Simulation summary

Within DFT-r2SCAN, Sr6YRh(BO3)6 in R-3 is found to have a mean atomic volume of 12.3 Å3/atom. Fe<sub>3</sub>MnNb<sub>2</sub> in P6<sub>3</sub>/mmc was studied in DFT-r2SCAN, where its mean atomic volume equals 13.8 Å3/atom. Within DFT-r2SCAN, Zr<sub>6</sub>O in P-31m is found to have a mean atomic volume of 20.5 Å3/atom. La<sub>5</sub>N<sub>4</sub>F in Immm was studied in DFT-r2SCAN, where its mean atomic volume equals 18.4 Å3/atom.